DFT results

r²SCAN gives brittle cleavage along a (111) sheet of Ge solutes occupying Si lattice sites in Si [Fd3̄m] (Γ_Ge = 7.8 nm⁻² (1 per primitive 2D cell), cell charge q = 0, cleaved between atomic planes spaced by 2.36 Å) (remark: not checked against measurements) a change in relaxed ideal work of fracture per Ge atom (energy at the new surface minus that in the bulk, negative if embrittling) of -0.15 eV, a relative change in relaxed W_sep vs. the pure crystal of -5.9 % and an ideal work of separation to form two relaxed surfaces of 2.95 J/m^2.